Simulation summary

According to r²SCAN+rVV10, a freestanding ZrO2 membrane with (101) faces and 8 cation layers, derived from the polar oIII polymorph (Pca2_1) (polar axis [001], O → N on the + face and O → F on the − face, 1 each per 37 Å²) (remark: not checked against measurements) has an avg. bond length (cation layer no. 7 from the +P surface) of 2.144 angstrom and an avg. bond length (cation layer no. 8 from the +P surface) of 2.060 angstrom.
According to r²SCAN+rVV10, a free-standing wurtzite (P6_3mc) ZnO(0001) slab with 10 cation layers (unpassivated) (remark: not checked against measurements; the relaxation didn't fully converge) has an avg. bond length (cation layer no. 7 from the +P surface) of 1.959 angstrom, an avg. bond length (cation layer no. 8 from the +P surface) of 1.958 angstrom, an avg. bond length (cation layer no. 9 from the +P surface) of 1.950 angstrom and an avg. bond length (cation layer no. 10 from the +P surface) of 1.916 angstrom.
According to r²SCAN+rVV10, a freestanding HfO2 membrane with (011) faces and 12 cation layers, derived from the polar oIII polymorph (Pca2_1) (Ps along c, 1 × (OH⁻ on the + face, H⁺ on the − face) adsorbed per cell of area 37 Å²) (remark: not checked against measurements) has an avg. bond length (cation layer no. 7 from the +P surface) of 2.131 angstrom, an avg. bond length (cation layer no. 8 from the +P surface) of 2.131 angstrom, an avg. bond length (cation layer no. 9 from the +P surface) of 2.130 angstrom, an avg. bond length (cation layer no. 10 from the +P surface) of 2.130 angstrom, an avg. bond length (cation layer no. 11 from the +P surface) of 2.137 angstrom and an avg. bond length (cation layer no. 12 from the +P surface) of 2.080 angstrom.
According to r²SCAN+rVV10, a free-standing (001) film of 12 cation layers cut from polar orthorhombic (Pca21) Hf0.5Zr0.5O2 (polar axis c, Hf and Zr in alternate planes, with 2 H2O taken up on each face and 1 × (H⁺ taken off on the positive face and H⁺ added on the negative face) per 26 Å² cell) (remark: not checked against measurements) has an avg. bond length (cation layer no. 7 from the +P surface) of 2.140 angstrom, an avg. bond length (cation layer no. 8 from the +P surface) of 2.140 angstrom, an avg. bond length (cation layer no. 9 from the +P surface) of 2.140 angstrom, an avg. bond length (cation layer no. 10 from the +P surface) of 2.139 angstrom, an avg. bond length (cation layer no. 11 from the +P surface) of 2.140 angstrom and an avg. bond length (cation layer no. 12 from the +P surface) of 2.138 angstrom.
According to r²SCAN+rVV10, a free-standing wurtzite (P6_3mc) AlN(0001) slab with 7 cation layers (unpassivated) (remark: not checked against measurements; it may have no barrier to the lower form; only metastable) has an avg. bond length (cation layer no. 7 from the +P surface) of 1.841 angstrom.
At the r²SCAN+rVV10 level, a substrate-free TiO2 film (tetragonal rutile, P42/mnm) with (100) orientation and 10 layers of cations (unpassivated) (remark: not checked against measurements) shows an average bond length d_avg in cation layer 7 counted from the side where the vacuum level is higher of 1.952 angstrom, an average bond length d_avg in cation layer 8 counted from the side where the vacuum level is higher of 1.951 angstrom, an average bond length d_avg in cation layer 9 counted from the side where the vacuum level is higher of 1.938 angstrom and an average bond length d_avg in cation layer 10 counted from the side where the vacuum level is higher of 1.883 angstrom.
At the r²SCAN+rVV10 level, a substrate-free film of 16 cation planes cut parallel to (110) from a halite-type GaN crystal (Fm-3m) (unpassivated) (remark: not checked against measurements) shows a bond length averaged over cation layer 7 as counted from each of the two surfaces of 2.105 angstrom and a bond length averaged over cation layer 8 as counted from each of the two surfaces of 2.108 angstrom.
According to r²SCAN+rVV10, a free-standing (210) film of 16 cation layers cut from rock salt (Fm-3m) MgO (bare) (remark: not checked against measurements) has a bond length averaged over cation layer 7 as counted from each of the two surfaces of 2.095 angstrom and a bond length averaged over cation layer 8 as counted from each of the two surfaces of 2.093 angstrom.